DFT results

Mo2Gd2C3 [C2/m, #12] was studied in DFT (LDA), where its TDDFT absorption depth at 30.4 nm equals 13.4 nm, its TDDFT absorption depth at 58.4 nm equals 10.1 nm, its reflectivity at 30.4 nm (TDDFT) equals 1.32 % and its reflectivity at 58.4 nm (TDDFT) equals 6.9 %.
AlLiS2 [I-42d, #122] was studied in DFT (LDA), where its TDDFT absorption depth at 30.4 nm equals 420.9 nm, its TDDFT absorption depth at 58.4 nm equals 26.7 nm, its reflectivity at 30.4 nm (TDDFT) equals 0.15 %, its reflectivity at 58.4 nm (TDDFT) equals 5.8 % and its α⁻¹(30.4 nm)/α⁻¹(58.4 nm) equals 15.8.
Within DFT (LDA), AlTcW2Si5 [Fmm2, #42] is found to have a TDDFT absorption depth at 30.4 nm of 29.6 nm, a TDDFT absorption depth at 58.4 nm of 15.1 nm, a reflectivity at 30.4 nm (TDDFT) of 0.20 % and a reflectivity at 58.4 nm (TDDFT) of 39.8 %.
hexagonal perovskite VBaS3 was studied in DFT-r2SCAN, where its TDDFT absorption depth at 30.4 nm equals 89.3 nm, its TDDFT absorption depth at 58.4 nm equals 6.6 nm, its reflectivity at 30.4 nm (TDDFT) equals 0.30 %, its reflectivity at 58.4 nm (TDDFT) equals 23.2 % and its α⁻¹(30.4 nm)/α⁻¹(58.4 nm) equals 13.4.
Within DFT (LDA), ReIrB4 [P-6m2] is found to have a TDDFT absorption depth at 30.4 nm of 25.2 nm, a TDDFT absorption depth at 58.4 nm of 5.7 nm, a reflectivity at 30.4 nm (TDDFT) of 1.27 % and a reflectivity at 58.4 nm (TDDFT) of 39.8 %.
Within DFT (LDA), CeNaCs2Cl6 [Fm-3m, #225] is found to have a TDDFT absorption depth at 30.4 nm of 106.0 nm, a TDDFT absorption depth at 58.4 nm of 13.7 nm, a reflectivity at 30.4 nm (TDDFT) of 0.34 %, a reflectivity at 58.4 nm (TDDFT) of 4.8 % and an α⁻¹(30.4 nm)/α⁻¹(58.4 nm) of 7.7.
BeRaBr4 [I41/a, #88] was studied in DFT (LDA), where its TDDFT absorption depth at 30.4 nm equals 105.4 nm, its TDDFT absorption depth at 58.4 nm equals 12.1 nm, its reflectivity at 30.4 nm (TDDFT) equals 0.35 %, its reflectivity at 58.4 nm (TDDFT) equals 8.9 % and its α⁻¹(30.4 nm)/α⁻¹(58.4 nm) equals 8.7.
Within DFT (LDA), Al3PS6 [R-3, #148] is found to have a TDDFT absorption depth at 30.4 nm of 304.9 nm, a TDDFT absorption depth at 58.4 nm of 16.9 nm, a reflectivity at 30.4 nm (TDDFT) of 0.33 %, a reflectivity at 58.4 nm (TDDFT) of 14.3 % and an α⁻¹(30.4 nm)/α⁻¹(58.4 nm) of 18.1.